Computed values

* single Ge atom adsorbed on clean GaN(10-10): r²SCAN+rVV10 (remark: not checked against measurements; a lower site may have been missed; the adatom is metastable, as it's lower once it enters or rearranges the surface) adsorption energy relative to the free atom (negative = bound) -3.034 eV
* a bilayer of PtSSe (S-Pt-Se from the bottom) on PtS2 midway between AbC AbC and AbC BcA stacking, sites lettered from the bottom, anions in capitals, strained to a common lattice: HSE06-D3(BJ) on r²SCAN+rVV10 geometries (remark: not checked against measurements; sensitive to the layer spacing, which this method didn't relax) bilayer energy minus that of the AbC AbC stacking sequence 87.76 meV per unit cell
* amorphous HfO2 surface model (OH coverage = 6.7 nm⁻²), band of the bend of OH bonded to two Hf (mixed with the antisymmetric Hf-O stretch of OH bonded to two Hf; the 5th highest in wavenumber of 6 such; 3 modes per cell) at the reacting site before the step O-H* + O-HfCl3* → (O)2HfCl2* + HCl (earlier: HfCl4 binds at O-H and loses Cl as HCl), 1.2 nm² cell: r²SCAN+rVV10 (remark: such values missed their lab check in r2SCAN+rVV10; one small patch, and a learned potential made the glass) lowest harmonic frequency in the band 606 1/cm, maximum harmonic wavenumber among the band's modes 628 1/cm, vibrational wavenumber (harmonic, probing field normal to the surface) 627 1/cm
* low-cristobalite SiO2(101) (single-silanol coverage: 4.9 nm⁻²), band of the O-H stretch of OH bonded to Si (one mode per cell) at the reacting site before the step O-SiMe3* + Al2Me6 → O-Al2Me5* + SiMe4 (earlier: SiMe3(NMe2) binds at O-H and loses NMe2 as HNMe2), 1.6 nm² cell: r²SCAN+rVV10 (remark: not checked against measurements) absolute IR intensity A per cell (E-field perpendicular to the surface) 4.2 km/mol
* reaction Ir(hfac)(CO)2* → Ir(CO)2* + hfac* on Ir(111) precovered with 11.2 Al per nm², 1.61 nm² cell, hfac: hexafluoroacetylacetonate: harmonic transition-state theory on optB88-vdW//rev-vdW-DF2 (remark: the same calculation in rev-vdW-DF2 missed its lab check on clean surfaces' barriers; the surface itself rearranges; the search may have missed a lower arrangement of the layer; the saddle is mainly another motion than the bond's breaking; may be too fast, as any rise to the separated fragments isn't counted; further bonds break past the saddle) log10 of the reactive sticking coefficient at 300 °C 0.0
* C-substituted GaSb (F-43m, 3.12% C occupancy on the Ga site, 5.5×10²⁰ cm⁻³), periodic array of neutral dopants, at the undoped r2SCAN+rVV10 lattice, no spin-orbit coupling: LAK on r²SCAN geometries (remark: not checked against measurements) calculated E_g (undoped host) 0.762 eV
* the gas-phase dissociative electron attachment e⁻ + SiMe3(OiPr) → SiMe3⁻ + OiPr: CCSD(T)//ωB97X-D3(BJ) (remark: not checked against measurements) 0 K thermochemical limit for the reaction 4.29 eV
* the gas-phase ligand exchange Nb((CH3)3CN)(N(CH3)2)3 + SiH(CH3)3 → NbH((CH3)3CN)(N(CH3)2)2 + Si(CH3)3(N(CH3)2): ωB97M-V on a saddle from the learned potential OrbMol-v2 (remark: not checked against measurements; DFT didn't confirm this saddle) saddle-point electronic energy on the singlet PES relative to the reactant asymptote 31.5 kJ/mol
* zinc-blende GaAs in F-43m, vanadium (V, which isn't a vacancy) on Ga's site, charge -1, spin 3/2, about C3v symmetry, nucleus: As with 3 Ga at 2.42 to 2.44 Å and 1 V at 2.51 Å, 2.51 Å from the atom with the most spin, mean of 3 alike: PBEsol on HSE06 geometries C_Q(⁷⁵As) -80.5 MHz, spin-up minus spin-down electron count in the atom's Voronoi cell -0.004 electrons
* amorphous gallium zinc oxide with an atomic Ga:Zn ratio of 2:1, Ga atom (bonded to 4 O at 1.78 to 1.90 Å) (the higher in coupling of 2 such), defect-free, quenched sample 7: HSE06 on r²SCAN geometries (remark: such values missed their lab check; a learned potential made the glass; the sign means little, as η is near 1) ⁷¹Ga C_Q 31.8 MHz
* zircon-type HfO4Si, Y_Hf–Si_Hf center, charge -2, spin 1/2, about C1 symmetry, nucleus: O with 2 Si at 1.65 to 1.75 Å and 1 Hf at 2.31 Å, 1.75 Å from the atom with the most spin: r²SCAN on HSE06 geometries (remark: in a test radical the isotropic part was over 25% off the all-electron value) isotropic hyperfine parameter a for ¹⁷O -73.8 MHz, A_dip(¹⁷O) (A∥ = A_iso + 2A_dip) -7.21 MHz
* gas-phase dissociative ionization e⁻ + Y(OH)(OiPr)2 → Y(OiPr)2⁺ + OH + 2 e⁻: B2GP-PLYP-D3(BJ)//ωB97X-D3(BJ) (remark: not checked against measurements) 0 K thermochemical limit for the reaction 10.55 eV